Simulation summary

ordered ScMg$_{1.5}$Zn$_{1.5}$ (Pm, #6) was studied in r²SCAN, where its Sc 3d electron count per atom (filled states) equals 2.3, its barycentre of the filled part of the Sc 3d band referenced to the Fermi energy equals -1.35 eV, its Zn 3d electron count per atom (filled states) equals 10 and its barycentre of the filled part of the Zn 3d band referenced to the Fermi energy equals -7.27 eV. Within r2SCAN+U, PbFe$_{2}$(SeO$_{3}$)$_{4}$ (P1, #1) is found to have a Pb 6s electron count per atom (filled states) of 1.9, a centroid of the occupied Pb 6s PDOS (E$_{VBM}$ = 0) of -5.63 eV, a Pb 6p electron count per atom (filled states) of 0.8, a centroid of the occupied Pb 6p PDOS (E$_{VBM}$ = 0) of -3.17 eV, a Fe 3d electron count per atom (filled states) of 5.6 and a centroid of the occupied Fe 3d PDOS (E$_{VBM}$ = 0) of -6.01 eV. Within r²SCAN, Ba2Pd4InSb3 (P-4m2) is found to have a Ba 5p electron count per atom (filled states) of 6.0, a barycentre of the filled part of the Ba 5p band referenced to the Fermi energy of -13.46 eV, a Pd 4d electron count per atom (filled states) of 9.4, a barycentre of the filled part of the Pd 4d band referenced to the Fermi energy of -3.09 eV, an In 5s electron count per atom (filled states) of 1.4 and a barycentre of the filled part of the In 5s band referenced to the Fermi energy of -5.46 eV. Tl$_{3}$PaSn$_{2}$S$_{6}$ (C2/m, #12) was studied in r2SCAN+rVV10, where its Tl 6s electron count per atom (filled states) equals 1.9, its centroid of the occupied Tl 6s PDOS (E$_{VBM}$ = 0) equals -4.47 eV, its Tl 6p electron count per atom (filled states) equals 0.9, its Pa 6d electron count per atom (filled states) equals 2.8, its Pa 5f electron count per atom (filled states) equals 1.6 and its centroid of the occupied Pa 5f PDOS (E$_{VBM}$ = 0) equals -1.58 eV. BaLa$_{3}$Mn$_{4}$O$_{12}$ (Pmm2, #25) was studied in r2SCAN+U, where its Ba 5p electron count per atom (filled states) equals 5.9, its barycentre of the filled part of the Ba 5p band referenced to the Fermi energy equals -11.61 eV, its La 5d electron count per atom (filled states) equals 1.1, its barycentre of the filled part of the La 5d band referenced to the Fermi energy equals -4.17 eV, its La 4f electron count per atom (filled states) equals 0.2 and its barycentre of the filled part of the La 4f band referenced to the Fermi energy equals -3.27 eV. KEuPS$_{4}$ (Pnma, #62) was studied in r2SCAN+rVV10, where its K 3p electron count per atom (filled states) equals 6.0, its centroid of the occupied K 3p PDOS (E$_{VBM}$ = 0) equals -15.45 eV, its Eu 5d electron count per atom (filled states) equals 1.3, its Eu 4f electron count per atom (filled states) equals 6.9, its centroid of the occupied Eu 4f PDOS (E$_{VBM}$ = 0) equals -0.11 eV and its P 3p electron count per atom (filled states) equals 2.8. Within r2SCAN+rVV10, the cesium uranium selenide Cs3USe4 (P2/c) is found to have a Cs 5p electron count per atom (filled states) of 6.0, a centroid of the occupied Cs 5p PDOS (E$_{VBM}$ = 0) of -8.17 eV, a U 6d electron count per atom (filled states) of 2.6, a U 5f electron count per atom (filled states) of 2.8, a centroid of the occupied U 5f PDOS (E$_{VBM}$ = 0) of -0.63 eV and a Se 4p electron count per atom (filled states) of 4.7. Within r²SCAN, Y$_{2}$IrPdIn$_{4}$ (Amm2, #38) is found to have an Y 4d electron count per atom (filled states) of 2.0, a barycentre of the filled part of the Y 4d band referenced to the Fermi energy of -2.35 eV, an Ir 5d electron count per atom (filled states) of 8.1, a barycentre of the filled part of the Ir 5d band referenced to the Fermi energy of -2.36 eV, a Pd 4d electron count per atom (filled states) of 9.3 and a barycentre of the filled part of the Pd 4d band referenced to the Fermi energy of -3.43 eV.